First-principles data

crystal; symmetry; case; functional; longest Au–X distance (X = first-shell neighbor) [Å]; mean strain normal to the load axis [%]
FeCo3Au3; Cm; -3% [100] uniaxial strain; GGA-PBEsol; 2.879; 1.329